At the r2SCAN meta-GGA level, the (112) face of Ti2P (Pnma) shows a work function of 3.66 eV.
At the r2SCAN meta-GGA level, the (11-20) face of BiCu3Mg2O6 (R-3c) shows a work function of 5.51 eV.